Calculated properties

Formula  Space group  Case  Functional  Remark  Result
YMnNi4  F-43m  Ca substituting for Y, 1 in 4  vdW-DF-cx  -  density of states N(E) averaged over approximately E_F ± 0.4 eV 0.873 states/eV per atom; spin polarization P close to the Fermi level -34.97 %; total magnetization of the cell 22.4 μB; maximum local spin moment 3.839 μB
Ca₃Mg₈La  R3m  neutral Mg_{La}, simulation box of 48 atoms  DFT (PBEsol)  -  density of states N(E) averaged over approximately E_F ± 0.4 eV 0.729 states/eV per atom
CuInHfO₄  Pmc2₁  -  DFT (PBEsol)  -  density of states N(E) averaged over approximately E_F ± 0.4 eV 0.190 states/eV per atom
Sc₄GeTe₃  Cmmm  As_{Ge}, substituted fraction x = 1/4  DFT (PBEsol)  -  density of states N(E) averaged over approximately E_F ± 0.4 eV 0.502 states/eV per atom
Ni₅AlAs  P4/mmm  neutral V_{Al}, simulation box of 28 atoms  DFT (PBEsol)  -  density of states N(E) averaged over approximately E_F ± 0.4 eV 0.975 states/eV per atom
Ru₂InSn  P4/mmm  neutral V_{Sn}, simulation box of 32 atoms  DFT-LDA  -  density of states N(E) averaged over approximately E_F ± 0.4 eV 0.952 states/eV per atom
Ta₄Nb₄AsP₇  Cm  -  DFT-LDA  -  density of states N(E) averaged over approximately E_F ± 0.4 eV 0.224 states/eV per atom
CaPd₃Au₂  P6/mmm  -  r2SCAN meta-GGA  -  density of states N(E) averaged over approximately E_F ± 0.4 eV 0.511 states/eV per atom
Hf₆PtGe₂  P31m  Au_{Pt}, substituted fraction x = 1/6  r2SCAN+SOC  -  density of states N(E) averaged over approximately E_F ± 0.4 eV 0.772 states/eV per atom
ZrNi₄P₂  P4₂/mnm  -  HSE06 hybrid DFT  -  density of states N(E) averaged over approximately E_F ± 0.4 eV 0.497 states/eV per atom
Ni₃Zn₂B  C2/m  -  r2SCAN meta-GGA  -  density of states N(E) averaged over approximately E_F ± 0.4 eV 0.394 states/eV per atom
TiNbMoAl  P4mm  -  r2SCAN meta-GGA  -  density of states N(E) averaged over approximately E_F ± 0.4 eV 0.528 states/eV per atom
MgLa₂Sn₈  Cmmm  Ga_{Sn} (site 2 of 3), substituted fraction x = 1/24  r2SCAN meta-GGA  -  density of states N(E) averaged over approximately E_F ± 0.4 eV 0.516 states/eV per atom
Ir₃InAl₂  P4/mmm  -  HSE06 hybrid DFT  -  density of states N(E) averaged over approximately E_F ± 0.4 eV 0.198 states/eV per atom
Nb4VC2N3  P3m1  Co substituting for V, 1 in 4  DFT (PBEsol)  -  density of states N(E) averaged over approximately E_F ± 0.4 eV 0.412 states/eV per atom; spin polarization P close to the Fermi level 0.54 %; maximum local spin moment 0.648 μB
θ-Al₂Cu  -  vanadium substitutional on Cu, x_V = 6.25%  SG4  -  density of states N(E) averaged over approximately E_F ± 0.4 eV 0.387 states/eV per atom
RuCu₃Al₄  P4/mmm  -  DFT (PBEsol)  -  density of states N(E) averaged over approximately E_F ± 0.4 eV 0.343 states/eV per atom
PuNiGa  P31m  -  r2SCAN meta-GGA  not the ground state  density of states N(E) averaged over approximately E_F ± 0.4 eV 1.190 states/eV per atom; spin polarization P close to the Fermi level 53.99 %; maximum local spin moment 4.941 μB
PdNi₂AuIn₆  Pm  -  vdW-DF-cx  -  density of states N(E) averaged over approximately E_F ± 0.4 eV 0.287 states/eV per atom
NiAlGe  F-43m  Pd substituting for Ni, 1 in 8  vdW-DF-cx  -  density of states N(E) averaged over approximately E_F ± 0.4 eV 0.324 states/eV per atom
A15 Mo₃Pt  -  Li_{Mo}, substituted fraction x = 1/24  r2SCAN meta-GGA  -  density of states N(E) averaged over approximately E_F ± 0.4 eV 0.940 states/eV per atom
LaTiGe₃  P6₃/mmc  Gd_{La}, substituted fraction x = 1/6  DFT (PBEsol)  -  density of states N(E) averaged over approximately E_F ± 0.4 eV 0.363 states/eV per atom; spin polarization P close to the Fermi level -13.44 %; total magnetization of the cell 6.936 μB; maximum local spin moment 6.897 μB
erbium(III) hydride (ErH₃)  P3̄c1  -  HSE06 hybrid DFT  -  density of states N(E) averaged over approximately E_F ± 0.4 eV 0.007 states/eV per atom; maximum local spin moment 2.949 μB
Mn₃V₂PtC₂  Cm  -  DFT-LDA  -  density of states N(E) averaged over approximately E_F ± 0.4 eV 0.976 states/eV per atom; spin polarization P close to the Fermi level 2.95 %; maximum local spin moment 1.641 μB